Simulation summary

* Ir7Cu (#225): PET-OMat-S (machine-learned potential) (remark: without LO-TO splitting) highest Γ-point phonon frequency 202 cm^-1
* Mg2Ir3Zn3 (Amm2): r2SCAN electrical resistivity at 300 K 20.0 μΩ·cm
* Hf2N2Se (Immm): PBEsol bulk elastic modulus 134 GPa
* In5PAs4 (#119): rev-vdW-DF2 volume 29.0 Å³/atom
* Cd3HgS2Se2 (#156): r2SCAN directional harmonic mean hole mass ⟨1/m_h*⟩⁻¹ 0.203 m₀
* GeSiO4 (#14): r2SCAN enthalpy of formation -2.33 eV per atom
* KNaCdTe2 (I-4m2): vdW-DF3-opt1 (remark: without LO-TO splitting) highest Γ-point phonon frequency 213 cm^-1
* LiBaAlBi2 (#119): r2SCAN (remark: doubtful: the gap is so narrow that the bands may be inverted) directional harmonic mean hole mass ⟨1/m_h*⟩⁻¹ 0.057 m₀
* TiNi2 (#227): HSE06 volume 12.2 Å³/atom
* BaPt2Zn2 (I4/mmm), +2.25% shear strain between [100] and [001]: r2SCAN ⟨d_NN⟩ 2.728 Å, min. Pt–1NN distance 2.573 Å, largest Pt–ligand distance in the first coordination shell 2.720 Å
* In6P2As3Sb (#115): PBEsol G_H 26.16 GPa, polycrystalline Young's modulus (Hill) 67.96 GPa, C11 95.82 GPa, C12 29.17 GPa, C13 44.58 GPa, C33 78.90 GPa
* KRhO2 (#227): PBEsol (remark: without LO-TO splitting) highest Γ-point phonon frequency 558 cm^-1
* stishovite (SiO2) (P42/mnm), -1% uniaxial strain along [100]: mBEEF strain energy 0.967 meV per atom, σ (uniaxial, tension positive) -3.502 GPa
* CoPt8 (#139), -0.75% biaxial strain in the (001) plane: HSE03 DOS near E_F (about ±0.2 eV) 0.697 states/eV per atom, spin polarisation in the vicinity of the Fermi level 2.54 %, maximum local spin moment 2.523 μ_B, strain energy 1.306 meV per atom, avg. in-plane stress (+ = tension) -1.933 GPa
* GeSi3O8 (#12): HSE06 theoretical band gap 6.12 eV
* Zn2SCl2 (#164): PBEsol+D3 enthalpy of formation -0.98 eV per atom
* Rb2VCl3F (Immm): CHGNet 0.3.0 (machine-learned potential) (remark: not the ground state) G_H 7.81 GPa, polycrystalline Young's modulus (Hill) 20.84 GPa, ν_H 0.334, polycrystalline longitudinal sound velocity 3.214 km/s, v_t (polycrystal) 1.605 km/s, Debye temperature from elastic wave velocities 178.3 K
* LuSc2Co3C6 (#5): MACE-MPA-0 (machine-learned potential) volume 10.9 Å³/atom
* Rb2ZrClI5 (#107): PET-MAD-S 1.6 (machine-learned potential) volume 41.9 Å³/atom
* In3Al2PSb4 (#160), +3% biaxial strain in the (0001) plane, other dimensions held: r2SCAN strain energy 20.15 meV per atom, avg. in-plane stress (+ = tension) 3.252 GPa
* BaCu2SnS3Se (#1): HSE06 density ρ 4.616 g/cm³, ⟨d_NN⟩ 2.411 Å, a 6.312 Å, unit-cell edge length b 6.416 Å, c-axis length 6.565 Å, mean separation ⟨d⟩ between copper and its 5 closest neighbors 2.736 Å
* BeOsSi (I4mm): MN12-SX theoretical band gap 1.21 eV
* Ga3Al2N3P2 (R3m): r2SCAN volume 14.4 Å³/atom
* Co2RhAl (#123): HSE06 (remark: without LO-TO splitting) highest Γ-point phonon frequency 296 cm^-1
* Rb4Br2IClF4 (#38): PBEsol m_e* 1.04 m₀
* TiPtCu2 (#139): PBEsol volume 13.2 Å³/atom
* MnCoNiZn (#216): PBEsol DOS near E_F (about ±0.2 eV) 0.505 states/eV per atom, mean Fermi speed 2.174 10⁵ m/s, spin polarisation in the vicinity of the Fermi level 65.74 %, G_H 83.25 GPa, polycrystalline Young's modulus (Hill) 218.8 GPa, C11 241.5 GPa
* BaMgAs2 (P-6m2): vdW-DF3-opt1 frequency of the lowest Γ-point optical mode (negative values denote imaginary frequencies) -38.83 cm^-1
* Al4TiSnO10 (#38): PBEsol (remark: doubtful) directional harmonic mean hole mass ⟨1/m_h*⟩⁻¹ 1.351 m₀
* RhCu (#141): r2SCAN phonon-limited basal-plane resistivity at room temperature 20.36 μΩ·cm, phonon contribution to the c-axis resistivity at room temperature 34.19 μΩ·cm, λ 0.299, electronic MFP λ_e (T = 300 K) 5.262 nm
* InAlSb2 (R3m): PBEsol on HSE06 bands + SOC (remark: doubtful) μ_h in the basal plane at room temperature 1163 cm²/(V s), c-axis hole mobility at room temperature 284.4 cm²/(V s), mean in-plane hole mobility at room temperature (plane of strain) 1163 cm²/(V s), hole mobility μ_⊥ at room temperature (perpendicular to the strain plane) 284.4 cm²/(V s) [expt.: Al0.5In0.5Sb (alloy, F-43m): hole mobility 80 cm²/(V s) (298 K); In0.5Al0.5Sb (alloy, F-43m): hole mobility 80 cm²/(V s) (298 K, p-type)]
* K2PtS2 (#71): LAK theoretical band gap 1.62 eV